Simulation summary

## RaH2 (Fm-3m)
r²SCAN results
density: 5.37 g/cm³
energy above competing phases: 35 meV/atom
cohesive energy: 2.55 eV/atom

## Ta36AuSi17C18 (P-6m2)
r²SCAN results
bulk modulus: 236 GPa

## Fe2Pt3Al (P21/m)
r²SCAN results
energy of formation: -0.6 eV per atom

## Ag24TaO4(PO4)7 (I23)
r²SCANh results
energy of formation: -1.3 eV per atom

## Lu2I2Cl (C2/m)
optB86b-vdW results
net moment: 0.0 μB per atom

## ordered Mg0.5Cd0.5SiP2 (Pc)
HSE results
calculated least direct gap: 2.53 eV
calculated band gap with spin-orbit coupling: 2.46 eV

## Cu2ZnGeO4 (P2/c)
r²SCAN results
remark: no self-trapped carrier was found
electron self-trapping energy: 0.00 eV

## V6WSe10S4 (R3)
r²SCAN+rVV10 results
volume: 20 Å³ per atom

## Sr5Ca3Nb8Si4O28 (P1)
r²SCAN results
density: 4.86 g/cm³
energy above competing phases: 43 meV/atom

## ordered Cd0.5Zn0.5BeO2 (Pc), carriers: electrons
HSE results
remark: or more
least vertical distance from the electrons' band to the next, near its edge, in HSE06: 3 eV

## Pd4Ag3Hg (Cmcm)
r²SCAN results
energy of formation: -0.1 eV per atom

## Sc2AgZn (Fm-3m), (100) surface
r²SCAN results
surface energy: 1.6 J/m²